{"formula": "cubic In3ScN4", "sg": "Pm-3m, no. 221", "case": "-4.5% biaxial strain in the (001) plane", "xc": "SCAN", "energy relative to the unstrained cell [meV/atom]": 64.36, "mean in-plane stress, positive in tension [GPa]": -20.27}
{"formula": "trigonal GaAgSeTe", "sg": "P3m1, no. 156", "case": "-2.4% uniaxial strain along [0001], other dimensions held", "xc": "PET-OMat-S (machine-learned potential)", "energy relative to the unstrained cell [meV/atom]": 3.748, "uniaxial stress, positive in tension [GPa]": -2.219}
{"formula": "monoclinic TiSe2O6", "sg": "P21/c, no. 14", "case": "+1.6% biaxial strain in the (001) plane, other dimensions held", "xc": "MACE-MPA-0 (machine-learned potential)", "energy relative to the unstrained cell [meV/atom]": 2.934, "mean in-plane stress, positive in tension [GPa]": 1.873}
{"formula": "rhombohedral BFO", "sg": "R3c, no. 161", "case": "-2% uniaxial strain along [1-100]", "xc": "CHGNet 0.3.0 (machine-learned potential)", "energy relative to the unstrained cell [meV/atom]": 1.781, "uniaxial stress, positive in tension [GPa]": -2.211}